Simulation summary

Pt3Mn [No. 194] | r2SCAN | net magnetization 0.85 T | DOS spin polarization at EF 19 % [lab value: Pt3Mn (AuCu3 type, Pm-3m): saturation magnetisation = 0.5 T (293 K)]